We ran HSE06 on r2SCAN geometries on an O atom (bonded to 4 In; 2.74 Å from the defect) at interstitial H (charge -1; as H on metal; nearest metals In at 1.8 Å, In at 2.1 Å, In at 2.8 Å, In at 2.9 Å and In at 3.5 Å) in amorphous In-Ga-O with In:Ga = 3:1 (remark: such values missed their lab check; a learned potential made the glass; usually not the lowest form at this charge) and found that its ¹⁷O NMR quadrupolar coupling parameter C_Q is 3.45 MHz.

We ran r2SCAN meta-GGA on an extra Zr atom in amorphous Ta40W35Si25 (relaxed from the largest voids, mean over sites) (remark: not checked against measurements; a learned potential made the glass; the glass settled further at some sites) and found that its heat of solution relative to bulk Zr is 1.36 eV.

When the 1−/2− redox pair of [TiF5(H2O)] in aqueous solution is calculated with LC-ωPBE-D3(BJ)/SMD//B3LYP-D4 with no outer waters and a literature proton hydration energy (remark: the same calculation in ωB97M-V/SMD missed its lab check; the method's mean absolute error on like measurements is 0.44 V), the standard reduction potential on the SHE scale is -1.00 V.

We ran PBEsol on HSE06 geometries on an In-on-P antisite defect (In_{P}) in zinc-blende InP (space group F-43m) (charge +3, spin 1/2, about Cs symmetry, nucleus: In with 3 P at 2.49 to 2.56 Å and 1 In at 2.87 Å, 2.87 Å from the atom with the most spin, mean of 2 alike) (remark: this charge is never the stable one; the isotropic part lacks core polarization) and found that its indium-115 isotropic HFC constant is 216 MHz and its ¹¹⁵In dipolar hyperfine coupling T (A∥ = A_iso + 2T) is 59.8 MHz.